Computed values

When an In atom (bonded to 4 O and 1 H; to 5 O without the defect; 1.67 Å from the defect) at an O vacancy holding one H (charge -1; as H on metal; the missing O was bonded to 3 In and 1 Zn; nearest metals In at 1.7 Å, Zn at 1.7 Å, In at 2.1 Å, In at 2.5 Å and Ga at 3.6 Å) in amorphous InGaZnO4 is calculated with LAK on r2SCAN geometries (remark: such values missed their lab check, which had only other elements; a learned potential made the glass; it may ionize in a larger cell; metals trap two of the electrons, and in HSE06 such forms are almost never as stable as charge +1), the C_Q (e²qQ/h) of ¹¹⁵In is -184 MHz.

We ran r²SCAN on an In atom (bonded to 5 O; to 6 O without the defect; 3.88 Å from the defect) at an O vacancy (charge +2; the missing O was bonded to 1 In and 2 Ga; nearest metals Ga at 1.7 Å, Ga at 2.2 Å, In at 2.3 Å, Zn at 3.1 Å and In at 3.3 Å) in amorphous InGaZnO_x (In/Ga/Zn molar ratio 2/1/1) (remark: such values missed their lab check, which had only other elements; a learned potential made the glass; includes a lasting rearrangement of the glass; the sign means little, as η is near 1) and found that its C_Q (e²qQ/h) of ¹¹⁵In is 283 MHz and its electric-field-gradient (EFG) asymmetry η is 0.90.

When an Au dopant on a Ga site in gallium mononitride (charge -1, spin 1/2, about C3v symmetry, nucleus: Au with 4 N at 2.15 to 2.22 Å, part of the defect and with the most spin) is calculated with HSE06 (remark: transition-metal guests' couplings missed their lab check; the orbital term is left out, and may be large), the ¹⁹⁷Au isotropic hyperfine coupling constant is -116 MHz and the ¹⁹⁷Au anisotropic hyperfine coupling b (A∥ = a + 2b) is 26.6 MHz.

We ran LAK on r2SCAN geometries on an O atom (bonded to 3 In and 1 Ga; 2.51 Å from the defect) at interstitial H (charge -1; as H on metal; nearest metals In at 1.7 Å, In at 2.0 Å, In at 3.1 Å, In at 3.5 Å and Ga at 3.7 Å) in amorphous InGaZnO_x (In/Ga/Zn molar ratio 10/1/1) (remark: such values missed their lab check; a learned potential made the glass; usually not the lowest form at this charge) and found that its ¹⁷O quadrupolar coupling constant C_Q is 2.31 MHz.

When a Zn atom (bonded to 3 O; 3.69 Å from the defect) at an O vacancy (charge 0; the missing O was bonded to 3 In and 1 Zn; nearest metals In at 2.2 Å, In at 2.3 Å, Zn at 2.4 Å, Zn at 3.2 Å and Zn at 3.2 Å) in amorphous InGaZnO_x (In/Ga/Zn molar ratio 2/1/3) is calculated with r²SCAN (remark: not checked against measurements; a learned potential made the glass; it may ionize in a larger cell; includes a lasting rearrangement of the glass; with the core hole its sign may differ), the initial-state contribution to the Zn 1s binding energy shift from the average over Zn atoms in the defect-free film is 0.38 eV and the defect-induced initial-state shift in the Zn 1s binding energy of the same atom is -0.62 eV.

When a Si vacancy with added 3 H near the interface of nitrided SiO2 on 4H-SiC(11-20) (2.2 Å into the 4H-SiC from interface 1) is calculated with TASK (remark: one site in one model; shallow levels aren't counted), the lowest-formation-energy charge state with the Fermi level at the valence band edge of 4H-SiC is 0.00 e and the equilibrium defect charge with EF aligned to the bottom of the conduction band of 4H-SiC is -1 e.

When BI3(a) → BI2(a) + I(a) on the Mo(110) facet is calculated with harmonic transition-state theory on RPBE//rev-vdW-DF2 (remark: no saddle, as the path falls straight to the products; a reactant or product has no intact minimum; further bonds break past the saddle), the log10 of the forward rate coefficient in s⁻¹ at 200 °C is 12.4, the log10 of the forward rate coefficient in s⁻¹ at 300 °C is 12.5, the log10 of the forward rate coefficient in s⁻¹ at 400 °C is 12.6 and the log10 of the probability of reaction per surface impingement from the gas at 300 °C is -1.4.

When the N-vacancy pair (N_O–Va_O) in hafnium(IV) oxide [No. 29] (charge +3, at a 3-fold site of O, C1 symmetry, local vibrational mode: the only one, mainly a stretch of O-N) is calculated with r²SCAN (remark: may lie within the host's longitudinal optical band), the KE(defect N)/KE(mode) is 0.53 and the fractional contribution to the kinetic energy of the mode from one oxygen atom located 1.52 Å from the defect nitrogen is 0.39.

We ran rev-vdW-DF2 on Ir(hfac)(CO)2 adsorbed on Ir(211) precovered with 5.5 O per nm² (1.82 nm² cell, hfac: hexafluoroacetylacetonate) (remark: the layer rearranges into a higher form than its reference, and a lower one may exist; the search may have missed a lower arrangement of the layer) and found that its shortest Ir(adsorbate)–Ir(surface) bond length is 2.61 Å, its shortest adsorbate-to-substrate C–Ir bond distance is 2.11 Å, its shortest adsorbate-to-substrate O–Ir bond distance is 2.12 Å, its longest Ir-C bond length in the adsorbate is 2.02 Å, its longest C-O bond length in the adsorbate is 1.31 Å and its maximum C-C bond length within the adsorbate is 1.55 Å.

When cubic ZnS (F-43m) with Br/(Br+S) = 6.25% (1.6×10²¹ cm⁻³) (neutral dopants arranged periodically, fixed undoped r2SCAN cell, without spin-orbit interaction) is calculated with TASK on r2SCAN geometries (remark: the same calculation in HSE06 missed its lab check), the computed electron-induced band gap change in the pristine host (jellium model, equal carrier density) is -0.097 eV.

When the F-Li pair (F_O–Li_Ga) in beta-gallium sesquioxide (charge +2, spin 3/2, on the Ga site with 4 O at a mean 1.84 Å and the O site with 4 Ga at a mean 2.01 Å, about Cs symmetry, nucleus: Ga with 6 O at 1.93 to 2.06 Å, 2.02 Å from the atom with the most spin, mean of 2 alike) is calculated with HSE06 (remark: the ground state is unsure), the ⁶⁹Ga nuclear quadrupole coupling eQV_zz/h is 12.9 MHz, the EFG asymmetry (Vxx − Vyy)/Vzz is 0.75, the spin density integrated over the atom's Voronoi cell is -0.007 electrons, the spin-up minus spin-down s occupation in the atom's PAW sphere is -0.004 electrons and the site-projected net spin of p character (PAW sphere) is -0.007 electrons.

When a Ga atom (bonded to 5 O at 1.86 to 2.11 Å) in amorphous InGaZnO_x (In/Ga/Zn molar ratio 1/2/1) (non-defective cell, melt-quench realization 7) is calculated with HSE06 on r2SCAN geometries (remark: such values missed their lab check; a learned potential made the glass), the ⁷¹Ga NMR quadrupolar coupling parameter C_Q is -21.6 MHz.

We ran PBEsol on the band of the Al-O stretch of O bonded to three Al and Hf (mixed with the antisymmetric Al-O stretch of O bonded to three Al and Hf; Hf-O stretch of O bonded to three Al and Hf; one mode per cell) at the reacting site after the step HfCl4 → HfCl3* + Cl* on bare α-Al2O3(0001) (1.4 nm² cell) (remark: not checked against measurements; other bonds also changed, which the equation doesn't show; the product may have lower forms) and found that its IR band intensity per simulation cell (electric field along the surface normal) is 65 km/mol.

We ran HSE06 on Al on Si's site next to N on O's site in alpha-quartz SiO2 [P3221] (in its lowest form at each charge) (remark: the supercell may bias an open shell's anisotropy; depends on the cell's size; not checked against measurements) and found that its formation energy change ΔE_form at the VBM for defect charge +1 and a -1.5% hydrostatic change in cell volume is -28 meV, its formation energy change ΔE_form at the VBM for defect charge +1 and a +1.5% hydrostatic change in cell volume is 40 meV, its ΔE_form (-2% biaxial strain, (001) plane, q = +1, EF at VBM) is 59 meV, its ΔE_form (+2% biaxial strain, (001) plane, q = +1, EF at VBM) is -16 meV, its formation enthalpy change of the defect in charge state +1 with uniaxial loading along [100] to -1% strain, preferred orientation, Fermi energy at the valence-band edge is -74 meV and its formation enthalpy change of the defect in charge state +1 with uniaxial loading along [100] to +1% strain, preferred orientation, Fermi energy at the valence-band edge is -87 meV.

We ran r²SCAN on Sb on Ga's site in zinc-blende GaP [F-43m] (in its lowest form at each charge) (remark: not checked against measurements) and found that its Ω_rel at q = 0 is 18.3 Å^3, its formation energy sensitivity to equibiaxial tensile strain in the (001) plane for the defect with charge 0, ∂E_form/∂ε is -115 meV/% and its slope of defect formation energy vs. axial tensile strain, uniaxial stress in the [110] direction, q = 0 is -57 meV/%.

We ran ωB97M-V/C-PCM//B3LYP-D4 on the reaction GeH2(GeH3)-GeH3 + HF2⁻ (Ge-Ge cleavage, aqueous, Ge cluster model) (1 additional explicit water molecule(s), etchant 1 mol/L, direct mechanism without adduct) (remark: this method missed its lab check; a lower path may exist; with so few waters the barrier may be far off; ωB97M-V's barriers for Ge and SiGe are far above those from measured etch rates) and found that its free energy of activation ΔG_act (25 °C, max. rise from reactants or any prior minimum) is 147.6 kJ/mol and its base-10 logarithm of the per-bond Eyring rate in s⁻¹ at 25 °C and an etchant concentration of 1 mol L⁻¹ is -13.1.

When Sb_Al at the (111) intrinsic stacking fault in aluminium antimonide [No. 216] (charge state 0) is calculated with r2SCAN (VASP) (remark: not checked against measurements), the segregation energy at the site closest to the fault plane (negative = bound) is -0.189 eV and the change in the fault energy per 1% of sites (of the Al sites, estimated for a dilute random solution) is -2.7 mJ/m².

When the reaction Sc* + 3 F* + 2 pyridine(g) → Sc vacancy + ScF3(py)2(g) (py = pyridine) at a top Sc atom (originally bonded to 6 F) on hexacoordinate site on the (100) face of ScF3 (periodic surface cell, 1.62 nm² in area) is calculated with RPBE//r2SCAN+rVV10 (remark: not checked against measurements; includes a rearrangement of the surface; the vacancy's form may be peculiar to r2SCAN+rVV10), the ΔE_overall per atom removed is 2.33 eV.

We ran optB88-vdW on rev-vdW-DF2 geometries on an ordered monolayer of the sulfonic acid C18H38O3S (R-SO3H → RSO3* + H*, R = octadecyl, H* on a surface anion) on bare tetragonal SrTiO3(001), SrO-ended (coverage 2.2 molecules nm⁻², 2 per surface cell) (remark: not checked against measurements) and found that its energy change per molecule on reaction of the gas with the uncoated surface (negative if energy is released) is -5.07 eV.

When the third transition state in the aqueous cleavage of the In-O bond of In(OH)2(H2O)-OSi(OH)3 (a cluster model of a silicate of In) by H3PO4 (3 further explicit waters, etchant at 1 mol/L, a path on which the metal first binds the new group; at this point: In-O breaks) is calculated with B3LYP-D4/C-PCM, the In(central)–O(leaving) bond length is 2.552 Å and the abs(ν_imag) is 32 cm-1.

When interstitial hydrogen near the interfaces of a HfO2/SiO2 bilayer dielectric on Si(001) (1.3 Å into the amorphous SiO2 from interface 1, the upper (001) face of Si against SiO2, bonded to 1 Si at charge +1, bonded to 1 Si at charge -1, Fermi level at the VBM of Si, against H2 molecules) is calculated with HISS (remark: one site in one model; not checked against measurements), the formation energy, charge state -1 is 1.52 eV.

We ran r2SCAN on PBEsol geometries on random substitution of rhodium by tungsten in rhodium aluminide [No. 221] (6% of Rh sites, equivalent to 2.8 per 100 total lattice sites) and found that its electronic density of states at the Fermi energy, N(EF) is 0.22 states/(eV atom).

When an O atom (neighbours Ga at 1.87 Å (which has 4 O), Ga at 1.90 Å (5 O), Zn at 1.96 Å (4 O)) in gallium zinc oxide (amorphous, 1 Ga per 1 Zn) (pristine, quenched model 2, 1 eV broadening, energies calibrated against the measured ZnO peak) is calculated with r2SCAN with a full core hole (remark: not checked against measurements; a learned potential made the glass), the cross section at the 1st of 3 maxima in the O K-edge NEXAFS spectrum is 1.09 Mb, the oxygen K-edge photoabsorption cross section at peak 2 of 3 is 0.94 Mb and the peak absorption cross section σ_peak at the oxygen K edge (3rd peak out of 3) is 0.56 Mb.

When the added Zr atom (originally bonded to 6 F) carrying 3 CF3COO (the surface has 3 F fewer) on β-ZrF4(100) with one added ZrF4 unit (1.54 nm² cell) is calculated with r2SCAN+rVV10, the Bader charge of the Zr atom is 2.85 e, the total ligand charge by Bader partitioning is -2.04 e, the distance the Zr atom is displaced outwards is 0.22 Å, the d_min(Zr–surface) is 2.09 Å and the number of surface bonds retained by the Zr atom is 3.

We ran transition-state theory with Eckart tunneling on ωB97M-V//ωB97X-D3(BJ) on the gas-phase reaction MoH2Cp2 + Si(OCH3)(OSiH3)3 → MoH(OSi(OSiH3)3)Cp2 + CH4 (second reactant: a molecular model of a methoxy group; surface modeled: silica) (remark: not checked against measurements) and found that its log10 of the high-pressure-limit rate constant (cm³ molecule⁻¹ s⁻¹) at 100 °C is -55.5, its log10 of the high-pressure-limit rate constant (cm³ molecule⁻¹ s⁻¹) at 200 °C is -47.4, its log10 of the high-pressure-limit rate constant (cm³ molecule⁻¹ s⁻¹) at 300 °C is -42.0 and its log10 of the high-pressure-limit rate constant (cm³ molecule⁻¹ s⁻¹) at 400 °C is -38.2.

We ran r²SCAN on a free-standing 0.59 nm diameter [100] nanowire of AuAl2 [Fm-3m] (9 atoms per repeat, as Al6Au3) (remark: partly reconstructed from the ideal cut; magnetic here, unlike the bulk, perhaps spuriously; another spin state competes) and found that its largest local magnetic moment on any atom is 0.07 μB, its algebraically smallest magnetic moment on any atom (largest moment defined as positive) is 0.00 μB and its sum of local magnetic moments per 9-atom cell is 0.18 μB.

When a free-standing 6-cation-layer film of hexagonal P-3m1 La2O3 with (0001) faces (indexed on a 3.9 × 3.9 × 6.1 Å cell, 2×2 cell, bare, doped with 1 Hf for La and 1 N for O per 53 Å² cell, dopants in the second cation layer) is calculated with one-shot HSE06 on r2SCAN+rVV10 orbitals and geometries (remark: not checked against measurements; the k-mesh can miss a band edge), the depth of the valence band maximum below the vacuum level of the face near the dopants is 5.29 eV, the IP (far surface) is 5.15 eV, the dopant-side electron affinity is 1.15 eV, the electron affinity (E_vac − EC), far face is 1.00 eV and the computed electronic band gap (counting any surface states) is 4.14 eV.

We ran harmonic transition-state theory on RPBE//rev-vdW-DF2 on the reaction Pt(CH3)2(cod)* → Pt(cyclo[CH2CH2CHCHCH2CHCHCH])(CH3)2* + H* on Pt(111) (cod: 1,5-cyclooctadiene) (remark: an adsorbate's ring lies on the surface, and has nearly left its metal; it probably has a faster way to split) and found that its log10 of the reverse rate constant in s⁻¹ at 300 °C, per site at unit coverages is 6.8.

When a C atom (in C4H13N2OSn; bonded to 3 H and N; one of 4 alike) of the adsorbed product of the step O-Sn(NMe2)3* + H2O → O-Sn(NMe2)2(OH)* + HNMe2 (earlier: Sn(NMe2)4 binds at O-H and loses NMe2 as HNMe2) on hydroxylated bixbyite In2O3(111), with 3.4 bridging OH per nm² (coverage 0.56 per nm²) is calculated with r2SCAN ΔSCF on r2SCAN+rVV10 geometries (remark: not checked against measurements; the product may have lower forms), the C 1s core-level shift (CLS) referenced to C with 3 H and one N as bonded neighbors in the isolated Sn(NMe2)4 molecule is -1.23 eV, the initial-state C 1s CLS (ref.: C bonded to 3 H and N in gas-phase Sn(NMe2)4) is -0.21 eV and the final-state component of the C 1s XPS shift relative to C with 3 H and N neighbors in gaseous tetrakis(dimethylamido)tin is -1.02 eV.

When the aqueous cleavage of the Si-N bond of Si(NH2)2(OH)-NHSiH3 (a cluster model of silicon nitride) by HF2⁻ (4 further explicit waters, etchant at 1 mol/L, associative path) is calculated with ωB97M-V/SMD//B3LYP-D4 (remark: this method missed its lab check), the electronic energy change from the isolated reactants to intermediate 3 (adduct) is -76.9 kJ/mol, the electronic energy of TS4 (Si–N bond cleavage) relative to the separated reactants is -70.9 kJ/mol and the Eel(product complex) − Eel(separated reactants) is -83.3 kJ/mol.

We ran harmonic transition-state theory on rev-vdW-DF2 on MoI2* + H* → MoI* + HI* over the Mo/Si-terminated (110) face of tetragonal MoSi2 (remark: this method missed its lab check on barriers; a lower path, on which other bonds change too, may exist) and found that its common logarithm of the rate constant of the forward reaction in s⁻¹ per site, at 200 °C and unit coverages is -7.9, its common logarithm of the rate constant of the forward reaction in s⁻¹ per site, at 300 °C and unit coverages is -4.2, its common logarithm of the rate constant of the forward reaction in s⁻¹ per site, at 400 °C and unit coverages is -1.7 and its log10 of the reverse rate constant in s⁻¹ at 300 °C, per site at unit coverages is 11.8.

We ran HISS on oxygen vacancy near the SiO2/Ge(001) interface (at a depth of 5.3 Å in amorphous SiO2 from interface 2, 2-fold coordinated by Si) (remark: one site in one model; one charge is only metastable; the same calculation in HSE06 missed its lab check) and found that its (+2/+1) charge transition level above the Ge VBM is -0.52 eV, its (+2/0) charge transition level above the Ge VBM is -1.69 eV and its (+1/0) charge transition level above the Ge VBM is -2.85 eV.